Y5N [R-3m], -0.75% uniaxial strain along [1-100] | PET-OMAD-S (machine-learned potential) | total energy per atom referenced to zero strain 0.409 meV per atom | applied uniaxial stress (σ > 0 for tension) -0.695 GPa
ordered ZnS0.5Te0.5 [R3m] | DFT-HSE06 | calculated bandgap energy 1.20 eV; vs measured: ZnS0.5Te0.5 (alloy): band gap = 2.36 eV